Calculated properties

1. SiF2 adsorbed on TiN(111), with a full layer of NH in the places of the next N, coverage 1.08 per nm², intact: r2SCAN+rVV10 (remark: an idealized termination) energy cost of deforming the surface to its adsorbed geometry 3.10 eV, distortion energy of the adsorbate, E_dist,ads 0.01 eV, interaction energy (E_int) of the distorted fragments, adsorbate and surface -5.75 eV, nonlocal dispersion component of E_ads -0.25 eV, change in zero-point energy upon adsorption 0.11 eV, maximum harmonic frequency of the adsorbate 913 cm⁻¹
2. S substituting for Co at the symmetric Σ3 [11̄0] tilt grain boundary with (112) boundary plane in fluorite CoSi₂, one solute atom per 1.04 nm²: RPBE (remark: not checked against measurements; the fracture surfaces are metastable) Rice-Wang embrittlement energy per solute atom, signed negative for embrittlers and positive for cohesion enhancers, solute at its lowest-energy site on either fracture surface -2.91 eV
3. clean (001) surface of C54-type TiSi₂, reaction MoOF4 → MoF4* + O* (with further changes of bonds), 1.57 nm² cell: RPBE//r2SCAN+rVV10 (remark: not checked against measurements; a structure isn't fully relaxed; other bonds change too; the slab has a lower form) adsorbed-product state energy with respect to the isolated reactants -2.80 eV
4. MoO₂I₂(a) + AlH₃(a) → AlH₃I(a) + MoO₂I(a) on a Mo(110) surface: RPBE//rev-vdW-DF2 (remark: this method puts whole depositions too far uphill; a bond is so stretched that an adsorbate may be little more than its pieces) ΔE_r (each adsorbed species calculated separately) 0.35 eV
5. perovskite CaHfO3, (110) film at 0% biaxial strain, space group P-1: r2SCAN+rVV10 (remark: not checked against measurements) O contribution to the valence band maximum 0.94, Hf contribution to the valence band maximum 0.05, Hf weight at the conduction band minimum (CBM) 0.83, Ca weight at the conduction band minimum (CBM) 0.09, O weight at the conduction band minimum (CBM) 0.08
6. non-crystalline In–Ga–Zn oxide with [In]:[Ga]:[Zn] = 2:2:1, 14 Zn atoms, defect-free, quenched sample 3: r²SCAN (remark: such values missed their lab check; a learned potential made the glass) absolute zinc-67 quadrupolar coupling C_Q averaged over all zinc atoms 24.6 MHz, mean absolute ⁶⁷Zn C_Q of the 8 ZnO4 sites 22.1 MHz, mean absolute ⁶⁷Zn C_Q of the 3 ZnO5 sites 18.7 MHz
7. polar orthorhombic (Pca21) Hf0.5Zr0.5O2 with Ca on 3.12% of the cation sites and compensating vacancies on 1.56% of the O sites, (001) film at -2% biaxial strain, one quasi-random Zr16Hf15CaO63 cell, uniform polarization reversal with the polar and spacer layers swapping roles: HSE06 on r2SCAN+rVV10 geometries (remark: not checked against measurements) polarisation switching barrier 55.6 meV per formula unit
8. p(2×2) asymmetric-dimer reconstruction of clean Ge(100), surface Ge atom (bonded to 3 Ge, and to Hf of the adsorbate; 0.3 Å below the adsorbate-free surface's top heavy atom) beside the adsorbed product of the step Hf(NMe2)4 → Hf(NMe2)3* + NMe2*, coverage 0.78 per nm²: HSE06 ΔSCF on r2SCAN+rVV10 geometries (remark: its lab check passed, but had no case like this; a 3p hole stands in for the 3d one; the product may have lower forms) BE(Ge 3d5/2) relative to E_vac of the surface prior to adsorption (single-line experimental calibration) 33.51 eV, Ge 3d5/2 CLS relative to the substrate component -0.31 eV
9. AlN, Mo dopant on an Al site (MoAl): HSE06 max. stable charge state q 3 e, lower end of the stable charge-state range -2 e
10. gaseous Mo(HCOO)Cl3: ωB97M-V//ωB97X-D3(BJ) (remark: the singlet is spin-contaminated, so the true gap may be twice this) S–T gap (E_singlet − E_triplet) 35.8 kJ mol⁻¹
11. amorphous SiOCN with 11 at.% H (Si₄₀O₄₀N₁₈C₁₀H₁₄ model), one CO2 molecule: transition-state theory on r2SCAN on r2SCAN+rVV10 geometries (remark: not checked against measurements; the glass is a bond-switching model; for the intact gas, which may also react with the glass; uncertain by an order of magnitude or more; a real film may be far more permeable) common logarithm of the infinite-dilution permeability in mol m⁻¹ s⁻¹ Pa⁻¹ at T = 200 °C (median of 5 supercells) -26.6, common logarithm of the infinite-dilution permeability in mol m⁻¹ s⁻¹ Pa⁻¹ at T = 400 °C (median of 5 supercells) -23.3
12. CH₃O adlayer on Si-terminated NiSi₂(111), 1.15 nm² cell: optB88-vdW//rev-vdW-DF2 (remark: not checked against measurements; the surface itself rearranges; may be far too high, as forms that rebuild the surface were set aside) mean energy of formation per adspecies at a surface density of 11.3 nm⁻², relative to CH₄(g), H₂O(g) and H₂(g) 0.40 eV
13. Sr-doped wurtzite ZnO with Sr on 8.33% of cation sites, stress-free, one quasi-random Zn44Sr4O48 cell, lowest unconstrained path found for polarization reversal in 48 formula units: HSE06 on r2SCAN+rVV10 geometries calculated band-gap energy (at the transition state) 2.72 eV
14. beta-Ga2O3 (C2/m), vacancy of Ga, on the Ga site with 4 O neighbours at a mean 1.84 Å, net spin 1 μB at charge -2 and 0 μB at charge -3, in a metastable form at charge -3: HISS (remark: one charge is never the lowest (negative U); an unsure charge correction; such values missed their lab check) vertical emission energy for radiative electron capture at charge state -2 0.91 eV, vertical excitation energy from the defect level to the CBM, initial charge state -3 3.74 eV
15. elementary step C₂H₂_ad → 2 CH_ad on Rh(111) with a B precoverage of 23.8 × 10¹⁴ atoms/cm², 1.01 nm² cell: r2SCAN+rVV10//rev-vdW-DF2 (remark: the same calculation in rev-vdW-DF2 missed its lab check on clean surfaces' barriers; the surface itself rearranges; the layer rearranges into a lower form than its reference; the layer has a lower arrangement that the search missed; counts from the reactant's rearranged layer; the top may be too high, as its layer is in a higher form than the reactant's; the slab's lower magnetic state isn't used) activation energy from the adsorbed reactant 1.15 eV, reverse activation barrier from the separately adsorbed products 1.61 eV
16. breaking of the Si-N bond by HF₂⁻(aq) in SiN_x modeled as the cluster SiF₃-NHSi(OH)₃, 3 further explicit waters, etchant at 1 mol/L, associative path: ωB97M-V/SMD//B3LYP-D4 (remark: this method missed its lab check) Gibbs free energy of TS4 (Si–N cleavage and H transfer) relative to the separated reactants at 25 °C -39.1 kJ mol⁻¹, Gibbs free energy change from the separated reactants to the product complex at 25 °C -91.3 kJ mol⁻¹
17. GeSe₂ with an amorphous structure, reaction Se-Se + HF → Se-F + H-Se of one molecule with one Se-Se bond, at one 2.41 Å bond picked for a low transition state and for a low product, with the attacked Se bonded to 1 Ge and 1 Se, and the leaving Se to 1 Ge and 1 Se at an angle of 86° to the bond: rev-vdW-DF2 on r2SCAN+rVV10 geometries (remark: the same calculation in r2SCAN+rVV10 missed its lab check on reaction energies; a learned potential made the glass) E(product) − E(empty glass) − E(free molecule) 0.71 eV
18. zb-GaN supercell with Mg substituted at 12.5% of the cation positions and 4.17% of the N positions emptied to compensate, stress-free, one quasi-random Ga42Mg6N46 cell: r²SCAN (remark: not checked against measurements) a lattice parameter 4.543 Å
19. bare, unpassivated (100) MgO, N atom (bonded to 2 C and Hf) of intact adsorbed Hf(NMe2)4, coverage 0.71 per nm²: r2SCAN+rVV10 bonded N–C distance 1.45 Å, bonded N–Hf distance 2.09 Å, Δz above the uppermost heavy atom of the adsorbate-free surface 4.6 Å
20. gas-phase ion-pair formation e⁻ + HNsBu2 → NsBu2⁺ (rearranged) + H⁻ + e⁻, parent molecule: di-sec-butylamine: PBE0-D3(BJ)//ωB97X-D3(BJ) (remark: not checked against measurements) 0 K thermochemical threshold energy 7.70 eV
21. 4H-SiC, Mg dopant on a C site (MgC), 4H polytype, quasi-cubic (k) C site, neutral, Mg relaxed off the site, like an interstitial beside a vacancy, 1e20 defects/cm³: PBEsol (partly with r2SCAN force constants) + T-matrix and Boltzmann transport (remark: the same calculation in r2SCAN missed its lab check; from a small supercell, whose images affect the defect strongly) average rate of phonon scattering by defects at 2 THz 0.95 ns⁻¹, average rate of phonon scattering by defects at 3 THz 6.6 ns⁻¹, average rate of phonon scattering by defects at 4 THz 39 ns⁻¹, average rate of phonon scattering by defects at 6 THz 220 ns⁻¹, average rate of phonon scattering by defects at 8 THz 210 ns⁻¹, average rate of phonon scattering by defects at 12 THz 220 ns⁻¹
22. Σ13 (31-40)[0001] symmetric tilt grain boundary in hcp Zr: LAK + Landauer transport (remark: the same calculation in r2SCAN missed its lab check; may depend on the cell's size) AR 3.13 fΩ m², electron reflection coefficient R (mean) 59.6 %, specific Landauer conductance (per unit area) 0.1902 ×10¹⁵ S/m²
23. gas-phase reaction Fe(CO)4(OH2) → Fe(CO)3(OH2) + CO: a collision-limit estimate on r2SCAN-D4//PBE0-D3(BJ) (remark: not checked against measurements; a ground state's spin is unsure) upper-limit estimate of log10(k_∞ / s⁻¹) at T = 200 °C 5.3, upper-limit estimate of log10(k_∞ / s⁻¹) at T = 300 °C 7.8, upper-limit estimate of log10(k_∞ / s⁻¹) at T = 400 °C 9.5
24. amorphous InGaZnO4, Zn atom (bonded to 3 O and 1 H; to 4 O without the defect; 1.77 Å from the defect) at an O vacancy holding one H (charge +1; as H on metal; the missing O was bonded to 2 Ga and 1 Zn; nearest metals Ga at 1.8 Å, Zn at 2.0 Å, Ga at 2.8 Å, In at 2.9 Å and In at 3.4 Å): r²SCAN (remark: such values missed their lab check; a learned potential made the glass; includes a lasting rearrangement of the glass) C_Q(⁶⁷Zn) -29.5 MHz, quadrupolar asymmetry 0.59
25. reaction Al(EtCp)(CH3)2* → Al(EtCp)(CH3)* + CH3* on Al-terminated RuAl(100): optB88-vdW//rev-vdW-DF2 (remark: the same calculation in rev-vdW-DF2 missed its lab check) activation energy from the adsorbed reactant 0.92 eV, E_a,app (from the gas-phase reactant) -0.91 eV
26. an isolated pair of neutral Co and I atoms, lowest electronic state found, relative to the separate atoms: scalar-relativistic Hartree-Fock (remark: not checked against measurements) interatomic potential at 0.7 Å 674.4 eV, interatomic potential at 0.8 Å 419.0 eV, interatomic potential at 0.9 Å 265.7 eV, interatomic potential at 1 Å 166.3 eV, interatomic potential at 1.1 Å 106.2 eV, interatomic potential at 1.2 Å 70.40 eV
27. conversion of H₃PO₄ and GeH₃(OH) to H₂O and P(O)(OH)₂(OGeH₃) in an aqueous medium, undissociated molecules at 1 mol/L in pure water, no explicit solvent: DLPNO-CCSD(T)/CBS//B3LYP-D4 plus ωB97M-V/SMD solvation (remark: checked against only a few measurements) Gibbs free energy of reaction at 25 °C -13.2 kJ mol⁻¹
28. Cu (111), bare, reaction Hf(NMe2)4 → Hf(NMe2)3* + NMe2* (Hf(NMe2)4 = tetrakis(dimethylamido)hafnium) at a full inhibitor layer of pyridine (bound by pyridine → C5H4N* + ½ H2; 4.7 per nm²), 1.48 nm² cell: optB88-vdW//r2SCAN+rVV10 (remark: not checked against measurements; from a constrained structure, not a true saddle; the inhibitors move aside, over an unknown barrier) E_TS − E(separated reactants) 3.43 eV, surface reaction barrier starting from the adsorbed state 4.25 eV
29. one Ga atom on free-standing monolayer h-BN with a divacancy, where it lands, in a periodic sheet of 70 atoms: r2SCAN+rVV10 HOMO energy relative to the vacuum level on the atom's side -4.27 eV, LUMO energy relative to the vacuum level on the atom's side -2.79 eV
30. amorphous In-Ga-Zn oxide (In:Ga:Zn = 2:1:2), O atom (bonded to 1 In, 1 Ga and 1 Zn; 3.50 Å from the defect) at an O vacancy (charge 0; the missing O was bonded to 2 In and 2 Zn; nearest metals In at 2.0 Å, In at 2.2 Å, Zn at 2.6 Å, Zn at 3.1 Å and In at 3.7 Å): LAK on r2SCAN geometries (remark: such values missed their lab check; a learned potential made the glass; it may ionize in a larger cell) NQCC C_Q for ¹⁷O 3.83 MHz
31. gas-phase dissociation Co(O2CH)2⁻ (rearranged) → Co(O2CH) + O2CH⁻: ωB97M-V//ωB97X-D3(BJ) (remark: not checked against measurements) dissociation energy at 0 K 2.77 eV
32. densified amorphous SiO2, one H2 molecule, at one cell's lowest site, centred 2.7 Å from the nearest atom of the undisturbed glass, closest contact H to O 2.47 Å: r2SCAN+rVV10 (remark: not checked against measurements; the glass is a bond-switching model) gas insertion energy E_ins (w.r.t. the free gas, negative for binding) -0.10 eV, solution-energy zero-point correction ΔE_ZPE 0.08 eV